First-principles data

According to r2SCAN+rVV10, the reaction As2(g) → As2* (adsorption of a growth species) on H-terminated GaP(001)-(2×2) (one H on each dimer, 1.18 nm² cell) has a shortest bond from the adsorbed As to the surface's Ga of 2.72 Å and a shortest bond from the adsorbed As to the surface's P of 2.34 Å.